DFT results

Crystal & Symmetry & Theory & Volume per atom [Å³/atom] \\
\hline
L12 Pd$_{3}$Au & Pm$\bar{3}$m, #221 & DFT-PBE & 16 \\
Cd4SeTe3 & Cm & Stillinger-Weber (force field) & 32 \\